Calculated properties

N12 gives orthorhombic CoIr₂Y₂ [Immm] (15 GPa) an electronic DOS in a window of about ±0.2 eV centered on the Fermi energy of 0.940 states/eV per atom, a spin polarization ratio near the Fermi energy of -39.24 % and a largest atomic spin magnetic moment of 0.633 Bohr magnetons.

PBEsol predicts that hexagonal Ir₃PtGe₂ [P6̄m2] has an electronic DOS in a window of about ±0.2 eV centered on the Fermi energy of 0.396 states/eV per atom.